DFT results

## diamond(100)-(2×1), with one H on each dimer atom, after replacing 4.0 H per nm² by Cl, removal of one surface atom as CCl(g), 1.01 nm² cell
rev-vdW-DF2//r²SCAN+rVV10 results
remark: not checked against measurements; an upper bound
removal energy (at the easiest site found, with any ligands taken from the surface): 9.27 eV